crystal & space group & case & method & remark & formation enthalpy [eV] \\
\hline
HfWCr4 & F-43m & neutral W vacancy (V(W)), 24-atom cell, from the pure elements & GGA-PBEsol & - & 4.44 \\
Mg2In9Ga & P4/mmm & neutral In interstitial, 24-atom cell, from the pure elements & MACE-MPA-0 (machine-learned potential) & - & 0.52 \\
Zr2Ni2Sn & P42/mnm & neutral Sn vacancy (V(Sn)), 40-atom cell, from the pure elements & DFT-LDA & doubtful: it includes the strain energy of another functional's geometry & 3.70 \\
Mg4Au2Zn & R-3m & neutral Mg vacancy (V(Mg)) (13-fold site), 28-atom cell, from the pure elements & r2SCAN meta-GGA & - & 1.26 \\
KLiCu2Cl4 & I222 & neutral Cl vacancy, 32-atom cell, from the pure elements & r2SCAN+D3(BJ) & - & 4.39 \\
CaMg5P4 & P-3m1 & neutral Mg vacancy (V(Mg)) (site 1 of 3), 40-atom cell, from the pure elements & vdW-DF3-opt1 & - & 3.40 \\
YZn6Ga2 & P4/mmm & neutral Ga-on-Y antisite, 36-atom cell, from the pure elements & r2SCAN+rVV10 & - & 3.67 \\
FeCoNiAl & F-43m & neutral Ni-on-Al antisite, 32-atom cell, from the pure elements & HSE06 hybrid DFT & doubtful: it includes the strain energy of another functional's geometry & 1.43 \\